Simulation summary

Task: estimate the MACE-MPA-0+D3(BJ) (machine-learned potential) result for NaTaOCl4 [C2].
Answer: average volume per atom 22.9 Å3/atom

Q: What does r2SCANh give for Ca2HfS4 [I4/mmm]?
A: The calculated electronic band gap is 1.13 eV.